Calculated properties

r2SCAN meta-GGA predicts that CaFeCoAl2 (space group I-4m2) has a total magnetic moment per atom of 0.76 μB per atom. r2SCAN meta-GGA gives YGe3N5 (space group No. 19) a total magnetic moment per atom of 0.00 μB per atom.